Simulation summary

We ran HSE06 hybrid DFT on Nb incorporated on the Ga sublattice (Nb_Ga) in wurtzite GaN (charge +1, spin 1/2, about C1 symmetry, nucleus: Ga with 4 N at 1.94 to 1.97 Å, 3.29 Å from the atom with the most spin) (remark: the isotropic part lacks core polarization) and found that its gallium-69 hyperfine parameter along the principal axis of weakest coupling is 75.0 MHz, its ⁶⁹Ga principal hyperfine coupling constant (second largest in magnitude) is 75.8 MHz and its ⁶⁹Ga principal hyperfine coupling constant (largest in magnitude) is 88.3 MHz.